Calculated properties

We ran r²SCAN+rVV10 on Hg1 Se4 Zn3 (space group No. 215) and found that its bulk modulus is 64 GPa.
We ran r²SCAN+rVV10 on half-Heusler LiMgSb (space group F-43m) and found that its bulk modulus is 41 GPa.
We ran DFT (r2SCAN) on Cs6 Cu2 Se1 Si2 Te7 (space group No. 8) and found that its bulk modulus is 14 GPa.
We ran DFT (r2SCAN) on Au2 Pa1 Sn1 (space group No. 139) and found that its bulk modulus is 112 GPa.
We ran r²SCAN+rVV10 on Ga1 In1 Se2 (space group No. 160) and found that its bulk modulus is 29 GPa.
When B1 Nb2 Sn1 (space group No. 194) is calculated with DFT (PBEsol), the bulk modulus is 167 GPa.
We ran DFT (r2SCAN) on Rb2TeO3 (space group P-3) and found that its bulk modulus is 24 GPa.
We ran DFT (r2SCAN) on B6 Co1 Sc1 V1 (space group No. 51) and found that its bulk modulus is 255 GPa.
When Ag4 Ni3 O8 (space group No. 12) is calculated with r²SCAN+U+rVV10, the bulk modulus is 138 GPa.
When C2 Ge1 Si1 (space group No. 115) is calculated with r²SCAN+rVV10, the bulk modulus is 212 GPa.
When Bi1 Co1 O5 P1 (space group No. 14) is calculated with r²SCAN+U, the bulk modulus is 89 GPa.
When CuZnVO4 (space group Imma) is calculated with r²SCAN+U, the bulk modulus is 173 GPa.
When Sc2NF2 (space group P-3m1) is calculated with DFT (r2SCAN), the bulk modulus is 65 GPa.
We ran DFT (r2SCAN) on N1 O2 Th1 Y1 (space group No. 156) and found that its bulk modulus is 143 GPa.
We ran DFT (r2SCAN) on Al3 Fe6 Mn1 V2 (space group No. 71) and found that its bulk modulus is 225 GPa.
When ThCr2Si2-type TlCo2S2 (space group I4/mmm) is calculated with DFT (r2SCAN), the bulk modulus is 54 GPa.
When As1 Br2 N4 Zr4 (space group No. 166) is calculated with r²SCAN+rVV10, the bulk modulus is 75 GPa.
When Ga1 Li5 N4 (space group No. 119) is calculated with DFT (r2SCAN), the bulk modulus is 88 GPa.
When Cs2 Cu7 Nb3 Te12 (space group No. 44) is calculated with DFT (r2SCAN), the bulk modulus is 21 GPa.
We ran r²SCAN+rVV10 on Al3Se4 (space group R-3m) and found that its bulk modulus is 45 GPa.
We ran DFT (r2SCAN) on Li2AlNbO4 (space group P63/mmc) and found that its bulk modulus is 161 GPa.
We ran r²SCAN+rVV10 on Cs1 Ge1 Mg1 Rb1 Te4 (space group No. 5) and found that its bulk modulus is 13 GPa.
We ran DFT (r2SCAN) on As1 Mg1 Na3 (space group No. 129) and found that its bulk modulus is 16 GPa.
When Ba2 Nb1 O6 Ta1 (space group No. 225) is calculated with DFT (r2SCAN), the bulk modulus is 164 GPa.